Simulation summary

| Compound | Space group | Theory | Mean distance from the Bi site to its first shell of neighbours [Å] |
|---|---|---|---|
| Bi6S2Se2Te5 | C2/m | r2SCAN+D3(BJ) | 3.017 |